Computed values

At the PET-OMAD-S (machine-learned potential) level, B11 ZrAg (P4/nmm) (-1.5% biaxial strain in the (100) plane) shows a strain energy per atom of 2.409 meV atom⁻¹ and an average of the two in-plane principal stresses (tension taken as positive) of -1.377 GPa.
At the r²SCAN level, Ti$_{3}$HfSi$_{4}$ (Pm, no. 6) (biaxially strained by +1.5% in the (001) plane) shows an electronic DOS in a window of about ±0.2 eV centered on the Fermi energy of 0.277 states/eV per atom, a strain energy per atom of 5.854 meV atom⁻¹ and an average of the two in-plane principal stresses (tension taken as positive) of 4.270 GPa.
At the LDA level, CrMoO$_{5}$S (Pm, no. 6) (biaxially strained by -0.5% in the (001) plane) (remark: doubtful: it relaxed to a cell whose proportions differ from the given one's by over 8%) shows an atomic volume of 15 Å3/atom.
At the revPBE+D3(BJ) level, GaInCu$_{2}$O$_{4}$ (P2/m, no. 10) (uniaxially strained by -3% along [100], zero transverse strain) (remark: doubtful) shows a reciprocal of the direction-averaged inverse hole effective mass of 1.019 m_e.
At the r²SCAN level, a 2D sheet of TiHfS$_{2}$Se$_{2}$ (uniaxially strained by +1.6% along a shortest lattice vector) shows an ionization potential (IP) of 5.9 eV.
According to r²SCAN, Bi$_{2}$Ba$_{2}$O$_{5}$ (P2$_{1}$/c, no. 14) (biaxially strained by +2.4% in the (001) plane) has a reciprocal of the direction-averaged inverse hole effective mass of 1.593 m_e, a strain energy per atom of 6.932 meV atom⁻¹ and an average of the two in-plane principal stresses (tension taken as positive) of 2.594 GPa.
At the MACE-MPA-0 (machine-learned potential) level, CdTl$_{2}$Se$_{2}$O$_{6}$ (R$\bar{3}$m, no. 166) (remark: without LO-TO splitting) shows a highest-frequency Γ mode without LO–TO splitting of 713 cm⁻¹.
At the GGA-PBEsol level, Ru$_{4}$GeSi$_{3}$ (R3, no. 146) shows a heat of formation of -0.6 eV atom⁻¹.
At the r²SCAN level, Mo$_{5}$B$_{6}$ (Cmmm, no. 65) (biaxially strained by +3% in the (001) plane) shows a computed VBM–CBM gap of 0.0 eV.
According to PBE0, ZnBa$_{3}$P$_{2}$S (P4/mmm, no. 123) (at 0.5 GPa) has a computed VBM–CBM gap of 1.6 eV.
At the LDA level, Mn$_{3}$VO$_{8}$ (R$\bar{3}$m, no. 166) (under uniaxial strain of +2.25% in the [11$\bar{2}$0] direction) shows an electronic DOS in a window of about ±0.4 eV centered on the Fermi energy of 0.353 states/eV per atom and a largest single-site spin moment (m$_{max}$) of 2.740 Bohr magnetons.
At the PET-OMat-S (machine-learned potential) level, Al$_{8}$Pd$_{4}$Th (I4/mmm, no. 139) shows a minimum optical phonon frequency ω$_{min}$ at the Γ point (imaginary modes negative) of 43.29 cm⁻¹.
At the PBE+D3(BJ) level, MoW$_{2}$NbS$_{8}$ (P$\bar{6}$m2, no. 187) shows a unit-cell parameter a of 3.188 Å, a lattice constant c of 24.06 Å, a ρ$_{calc}$ of 6.377 g/cm3 and an average nearest-neighbor distance of 2.419 Å.
At the LDA (VWN) level, NiSbTe$_{4}$ (P2/m, no. 10) shows an electronic DOS in a window of about ±0.2 eV centered on the Fermi energy of 0.596 states/eV per atom.
According to PBE+U, SrCo2Cr2O8 (R-3) has an atomic volume of 12 Å3/atom.
At the GFN1-xTB (tight binding) level, diamond (carbon) (under biaxial strain of +2% in the (001) plane, other dimensions fixed) shows a computed min. direct gap of 5.472 eV. In the lab, unstrained C (diamond, Fd-3m) shows a smallest direct gap of 7.2 eV (298 K).